First-principles data

According to r²SCAN+U, Mn5O8 [C2/m] (face: (1 0 0)) has an overpotential of oxygen evolution of 0.59 V, a free energy of the step from OH to O of 1.82 eV and a free energy of adsorbed OH of 0.73 eV.
At the r²SCAN+U with 0 eV on Mn level, Ba3Mn2O8 [R-3m] (u: Mn 0) shows an overpotential of oxygen evolution of 0.95 V, a free energy of the step from OH to O of 1.16 eV and a free energy of adsorbed OH of -0.26 eV.
According to r²SCAN+U, SrV2O5 [Pmmn] (face: (0 1 0)) has an overpotential of oxygen evolution of 1.83 V, a free energy of the step from OH to O of 0.40 eV and a free energy of adsorbed OH of -0.22 eV.
At the r²SCAN+U with 0 eV on Cr level, Y2CrSbO7 [Imma] (u: Cr 0) shows an overpotential of oxygen evolution of 0.65 V, a free energy of the step from OH to O of 1.38 eV and a free energy of adsorbed OH of 0.99 eV.
According to r²SCAN+U, MgVO2 [R-3m] has an overpotential of oxygen evolution of 1.86 V, a free energy of the step from OH to O of 0.05 eV, a free energy of adsorbed OH of -0.85 eV and a distance from 1.6 eV of the free energy of the step from OH to O of 1.55 eV.
At the r²SCAN+U level, double perovskite Ba2NiMoO6 (face: (1 0 0)) shows an overpotential of oxygen evolution of 0.93 V, a free energy of the step from OH to O of 2.16 eV and a free energy of adsorbed OH of 0.70 eV.
At the r²SCAN+U level, BaCu2V2O8 [I-42d] (face: (1 0 0)) shows an overpotential of oxygen evolution of 1.41 V, a free energy of the step from OH to O of 0.99 eV and a free energy of adsorbed OH of -1.09 eV.
According to r²SCAN+U, double perovskite La2MnTiO6 (face: (0 1 0)) has an overpotential of oxygen evolution of 1.13 V, a free energy of the step from OH to O of 1.08 eV and a free energy of adsorbed OH of -0.47 eV.